First-principles data

## FeCo2Pd in P4mm, (110) surface, 3.7 Å film
DFT (PBE) results
work function: 4.67 eV

## WSeS, As substituting for Se in a sheet, 8.33% As
DFT (PBE) results
remark: doubtful
work function: 5.14 eV